Computed values

tetragonal CuAgSc₂S₄ in I4̄, 1 + 1 superlattice; r2SCAN; lowest photon energy hν with α ≥ 10 μm⁻¹: 2.267 eV; reflectance R at λ = 589 nm: 29.95 %; real refractive index (589 nm): 3.410; Im(ñ) at 589 nm: 0.153; real refractive index (193 nm): 1.974; Im(ñ) at 193 nm: 1.331